Computed values

Calculations on AlPTe2Se2 (space group P1) with DFT (r2SCAN) yield a formation energy from the elements of -0.3 eV per atom.
Calculations on cesium rubidium palladium germanide (CsRbPdGe$_2$) (space group P$\bar{6}$m2) with DFT (r2SCAN) yield a formation energy from the elements of -0.1 eV per atom.
Calculations on CrBiTe2 (space group R-3m) with SevenNet-l3i5 (machine-learned potential) yield a formation energy from the elements of -0.1 eV per atom.
With DFT (PBEsol), we obtain for Ba2CoWO6 (space group Fm-3m) a formation energy from the elements of -2.4 eV per atom.
With DFT-LDA, we obtain for mercury indium gallium selenide (HgInGa$_4$Se$_8$) (space group P$\bar{4}$2m) (remark: doubtful: it includes the strain energy of another functional's geometry) a formation energy from the elements of -0.4 eV per atom.
Calculations on ZrMnPd$_6$ intermetallic (space group P4/mmm) with DFT-LDA yield a formation energy from the elements of -0.5 eV per atom.
Calculations on molybdenum thallium bromide (MoTlBr$_6$) (space group Fm$\bar{3}$m) with DFT (r2SCAN) yield a formation energy from the elements of -0.7 eV per atom.
Calculations on GaAlNSb (space group Pmc2$_1$) with SCAN (remark: doubtful: it includes the strain energy of another functional's geometry) yield a formation energy from the elements of -0.3 eV per atom.
Calculations on TiNbAu8 (space group P4/m) with hybrid DFT (HSE06) (remark: doubtful: it includes the strain energy of another functional's geometry) yield a formation energy from the elements of -0.2 eV per atom.
Calculations on strontium ruthenium aluminum selenide (Sr$_2$RuAlSe$_6$) (space group Fm$\bar{3}$m) with DFT-LDA (remark: doubtful: it includes the strain energy of another functional's geometry) yield a formation energy from the elements of -0.8 eV per atom.
Calculations on V3Cr5 (space group Im-3m) with DFT (r2SCAN) yield a formation energy from the elements of 0.1 eV per atom.
Calculations on In2SnF6 (space group C2/m) with OFR2 yield a formation energy from the elements of -2.1 eV per atom.
With PET-OMAD-S (machine-learned potential), we obtain for Cd$_2$Zn$_4$S$_5$Te (space group P3) a formation energy from the elements of -0.7 eV per atom.
With hybrid DFT (HSE06), we obtain for CsVCl6 (space group R-3m) a formation energy from the elements of -1.3 eV per atom.
Calculations on BaSeBr (space group Immm) with PET-MAD-S 1.6 (machine-learned potential) yield a formation energy from the elements of -2.2 eV per atom.
With MACE-MPA-0 (machine-learned potential), we obtain for Co$_2$IrAl$_4$ intermetallic (space group R$\bar{3}$m) a formation energy from the elements of -0.6 eV per atom.
With r²SCAN+rVV10, we obtain for VNi (space group I41/amd) a formation energy from the elements of -0.1 eV per atom.
With DFT (PBEsol), we obtain for rubidium calcium hydride (Rb$_2$CaH$_4$) (space group I4/mmm) a formation energy from the elements of -0.4 eV per atom.
With PET-OMat-S (machine-learned potential), we obtain for AlGa$_3$AsSb$_3$ (space group P3m1) a formation energy from the elements of -0.2 eV per atom.
Calculations on barium aluminum tantalum oxide (Ba$_2$AlTaO$_6$) (space group Fm$\bar{3}$m) with MS2 (remark: doubtful: it includes the strain energy of another functional's geometry) yield a formation energy from the elements of -3.2 eV per atom.
With DFT (r2SCAN), we obtain for Ca$_5$Cd$_4$Sn intermetallic (space group P4/mmm) a formation energy from the elements of -0.4 eV per atom.
Calculations on Mg2AlBiO6 (space group R3) with DFT (r2SCAN) yield a formation energy from the elements of -2.4 eV per atom.
With SevenNet-0 (machine-learned potential), we obtain for rubidium silver fluoride (RbAgF$_3$) (space group I4/mcm) a formation energy from the elements of -1.8 eV per atom.
With DFT (r2SCAN), we obtain for rubidium sodium zinc telluride (RbNaZnTe$_2$) (space group C2/c) a formation energy from the elements of -1.0 eV per atom.
Calculations on GaGeP (space group P3m1) with PET-OMat-S (machine-learned potential) yield a formation energy from the elements of -0.2 eV per atom.
With PET-OMat-S (machine-learned potential), we obtain for cobalt indium tin antimonide (Co$_6$In$_2$SnSb) (space group P$\bar{6}$m2) a formation energy from the elements of 0.1 eV per atom.
With SevenNet-l3i5 (machine-learned potential), we obtain for TaRe$_2$S$_2$Se$_4$ (space group P3m1) (remark: doubtful: it includes the strain energy of another functional's geometry) a formation energy from the elements of -0.4 eV per atom.
Calculations on FeRu5Sn6 (space group C2/m) with DFT (PBEsol) yield a formation energy from the elements of 0.0 eV per atom.
With r²SCAN+SOC, we obtain for Ga$_3$AlPAs$_3$ (space group Pmm2) a formation energy from the elements of -0.5 eV per atom.
With DFT (r2SCAN), we obtain for Au$_2$CdSiTe$_4$ (space group I$\bar{4}$2m) a formation energy from the elements of -0.2 eV per atom.
Calculations on Tl3NbO4 (space group I-42m) with DFT (PBEsol) yield a formation energy from the elements of -1.5 eV per atom.
With optB88-vdW, we obtain for WNi$_7$ intermetallic (space group Fm$\bar{3}$m) (remark: doubtful: it includes the strain energy of another functional's geometry) a formation energy from the elements of 0.0 eV per atom.